| compound | space group | system | functional | remark | result |
|---|---|---|---|---|---|
| m-hafnium oxide | - | Zr dopant on a Hf site adjacent to a Ti dopant on a Hf site, charge +1, spin 1/2, about C1 symmetry | r2SCAN on HSE06 geometries | - | combined contribution of all hafnium atoms to the net spin magnetisation -0.03 electrons; combined contribution of all oxygen atoms to the net spin magnetisation 1.07 electrons; combined contribution of all titanium atoms to the net spin magnetisation -0.04 electrons; combined contribution of all zirconium atoms to the net spin magnetisation -0.01 electrons |
| a shorted capacitor of tetragonal (P4mm) BaTiO3 (001) between Al(001) electrodes | - | 16 cation planes thick, ending in TiO2 below and BaO above, fcc Al strained to fit the film, started as one domain, polarized away from the top interface | r2SCAN+rVV10 | not checked against measurements | mean out-of-plane polar cation–anion off-centring in the bulk material 0.14 angstrom |
| TiAlN2 | I4_1/amd, no. 141 | migration of the Fe_{N}–V_{N} pair, an ordered alloy | PBEsol on r2SCAN geometries | not checked against measurements; a lower path may be missing; activation energies built on it missed their lab check | activation energy for migration in three dimensions 3.20 eV; maximum saddle-point energy of the dopant-moving jumps, with the lowest dopant–vacancy pair as zero 3.20 eV |
| amorphous In-Ga-Zn oxide (In:Ga:Zn = 3:1:1) | - | O vacancy holding one H (charge 0; as H on metal; the missing O was bonded to 1 In and 3 Zn; nearest metals Zn at 2.0 Å, Zn at 2.0 Å, In at 2.2 Å, Zn at 2.8 Å and In at 3.0 Å) | LAK on r2SCAN geometries | not checked against measurements; a learned potential made the glass; it may ionize in a larger cell; this form is never the stable one in HSE06 | rms EPR linewidth ΔB_rms (whole pattern, In, Ga and H hyperfine structure) 320.6 mT; standard deviation of the full EPR spectrum due to In, Ga and H hyperfine splittings excluding the largest-contributing nucleus 218.7 mT; normalized participation ratio of the spin density (~170-atom cell) 0.057 |
| an extra In atom in amorphous HfO2 | - | mean over cells' lowest sites | r2SCAN+rVV10 on r2SCAN geometries | not checked against measurements; a learned potential made the glass; charge or spin leaves the guest in some cells | (0/1+) donor level above the valence band 3.66 eV |
| wurtzite gallium nitride | - | H interstitial adjacent to a Be dopant on a Ga site, in its lowest form at each charge | HSE06 | not checked against measurements | V_rel (q = 0) -1.8 Å3; formation energy sensitivity to equibiaxial tensile strain in the (001) plane for the defect with charge 0, ∂E_form/∂ε 139 meV/%; formation energy change per unit tensile strain under [100] uniaxial stress, defect charge 0 47 meV/% |
| dimer-reconstructed Ge(100)-(2×1) surface with each dimer atom capped by one Cl | - | etch step (*Ge)GeCl3 + Br(g) → *Ge• + GeBrCl3(g) (Br• breaking the last Ge-Ge back bond; once the site has reacted with 2 Cl2), 1.28 nm² cell | HSE06-D3(BJ)//r2SCAN+rVV10 | not checked against measurements; includes the strain of a crowded layer; without the halogen atom's spin-orbit coupling | pre-reaction adsorption energy, negative for a bound state -0.28 eV; reaction energy from the separated reactants to the separated products -2.56 eV; ΔE from separated reactants to adsorbed products, prior to desorption -3.00 eV |
| gaseous Ni(NH2)2 | - | - | ωB97M-V//ωB97X-D3(BJ) | - | spin multiplicity of the ground state 3 |